First-principles data

(V_O + F) near the interface of amorphous SiO2 with overlying orthorhombic HfO2(100) (0.3 Å into the orthorhombic HfO2 from interface 1) was studied in HISS (remark: one site in one model; shallow levels aren't counted), where its stable charge across the gap of orthorhombic HfO2 equals 1 e.